| Formula | Space group | Case | Functional | Remark | Result |
|---|---|---|---|---|---|
| 4H-SiC | - | Au interstitial, 4H polytype, charge +2, spin 1/2, about Cs symmetry, nucleus: Au with 4 C at 2.04 to 2.38 Å and 1 Si at 2.31 Å, part of the defect, 2.1 Å from the atom with the most spin | DD-PBE0 on HSE06 geometries | - | N↑ − N↓ in the atom's Voronoi cell 0.165 electrons |
| HfO2 | Pca21, no. 29 | Y replacing Hf neighboring F replacing O, charge -1, spin 1/2, on the O site with 3 Hf at a mean 2.10 Å, about C1 symmetry, nucleus: F with 2 Hf at 2.16 to 2.20 Å and 1 Y at 2.36 Å, part of the defect, 2.16 Å from the atom with the most spin | PBEsol on HSE06 geometries | this charge is never the stable one; the electron may be partly the host's own | N↑ − N↓ in the atom's Voronoi cell 0.007 electrons |
| ordered Hf0.5Zr0.5O2 | Pc, no. 7 | W replacing Hf neighboring La replacing Hf, polar orthorhombic phase, Hf and Zr in alternate (001) planes, charge -1, spin 1, about C1 symmetry, nucleus: Zr with 7 O at 2.01 to 2.34 Å, 3.44 Å from the atom with the most spin | PBEsol on HSE06 geometries | - | N↑ − N↓ in the atom's Voronoi cell 0.025 electrons |
| α-Al2O3 | R-3c | C on Al's site next to La on Al's site, charge 0, spin 1/2, about C1 symmetry, nucleus: C with 3 O at 1.34 to 1.42 Å, part of the defect and with the most spin | r²SCAN on HSE06 geometries | - | N↑ − N↓ in the atom's Voronoi cell 0.693 electrons |
| zinc-blende GaAs | - | vacant Ga site neighboring Se replacing As, charge 0, spin 1, about Cs symmetry, nucleus: Se with 3 Ga at 2.47 to 2.48 Å, part of the defect, 3.89 Å from the atom with the most spin | HSE06 hybrid DFT | the ground state is unsure | N↑ − N↓ in the atom's Voronoi cell 0.015 electrons; p-orbital spin population in the atom's PAW sphere 0.008 electrons; atomic d spin population ρd (PAW sphere) 0.001 electrons |
| c-Si | - | Cr interstitial neighboring a substitutional Au dopant, charge 0, spin 3/2, about C3v symmetry, nucleus: Si with 4 Si at 2.32 to 2.35 Å, 4.83 Å from the atom with the most spin, mean of 3 alike | HSE06 hybrid DFT | may be spin-contaminated; sensitive to the k-mesh | N↑ − N↓ in the atom's Voronoi cell 0.000 electrons; integrated s spin density inside the atomic PAW sphere 0.002 electrons; p-orbital spin population in the atom's PAW sphere -0.005 electrons; atomic d spin population ρd (PAW sphere) 0.001 electrons |
| cubic Y2O3 | Ia-3 | F on O's site next to F on O's site, charge -1, spin 1/2, about C1 symmetry, nucleus: F with 4 Y at 2.33 to 2.42 Å, 1 F at 2.49 Å and 4 O at 2.58 to 2.65 Å, part of the defect, 4.5 Å from the atom with the most spin | HSE06 hybrid DFT | - | N↑ − N↓ in the atom's Voronoi cell 0.000 electrons |
| zircon-type ZrSiO4 | - | La replacing Zr neighboring F replacing O, charge -1, spin 1/2, about Cs symmetry, nucleus: Si with 4 O at 1.61 to 1.63 Å, 3.66 Å from the atom with the most spin, mean of 2 alike | HSE06 hybrid DFT | this charge is never the stable one | N↑ − N↓ in the atom's Voronoi cell 0.005 electrons; p-orbital spin population in the atom's PAW sphere 0.002 electrons; atomic d spin population ρd (PAW sphere) 0.002 electrons |
| HfSiO4 | I41/amd, no. 141 | Co replacing Hf, charge -1, spin 2, about C2v symmetry, nucleus: Hf with 8 O at 2.10 to 2.28 Å, 3.49 Å from the atom with the most spin, mean of 2 alike | PBEsol on HSE06 geometries | - | N↑ − N↓ in the atom's Voronoi cell 0.003 electrons |